Calculated properties

Task: estimate the optB88-vdW//rev-vdW-DF2 result for dissociation of adsorbed NiCl₂ into NiCl* and Cl* on Ni-terminated δ-Ni₂Si(100) (lattice parameters b < a < c) bearing 13.4 Si atoms per nm² (A = 1.05 nm²) (remark: the same calculation in rev-vdW-DF2 missed its lab check on clean surfaces' barriers; the surface itself rearranges; it may split as it lands; the saddle is mainly another motion than the bond's breaking).
Answer: ETS − EIS, with the adsorbed reactant as initial state 0.14 eV

Task: estimate the r²SCAN result for N-site C at an a-type TED in AlN in P6₃mc (Burgers vector 1/3⟨11-20⟩, line along [0001], glide plane (1-100), core structure: 4 ring, one defect per 10.0 Å of line) (remark: this method missed its lab check in Si).
Answer: defect–dislocation interaction energy, attraction counted as positive, Fermi energy 0.56 eV above the valence band edge 3.00 eV and defect–dislocation interaction energy, attraction counted as positive, Fermi energy 3.09 eV above the valence band edge 1.97 eV

Task: estimate the PBE0-D3(BJ)//ωB97X-D3(BJ) result for the gas-phase ligand exchange TiHI3 + AlH3 → TiH2I2 + AlH2I (remark: not checked against measurements).
Answer: enthalpy of reaction at 298 K 40.9 kJ mol⁻¹

Q: What does harmonic transition-state theory on optB88-vdW//rev-vdW-DF2 give for Al(CH₃)₃F* → Al(CH₃)₂F* + CH₃* on Pt(111) (remark: the same calculation in rev-vdW-DF2 missed its lab check on barriers; a bond is so stretched that an adsorbate may be little more than its pieces)?
A: The log10 of the forward rate coefficient in s⁻¹ at 200 °C is 11.0, the log10 of the forward rate coefficient in s⁻¹ at 300 °C is 11.2, the log10 of the forward rate coefficient in s⁻¹ at 400 °C is 11.4 and the log10 of the reverse reaction rate per site in s⁻¹ at unit coverages and 300 °C is 4.3.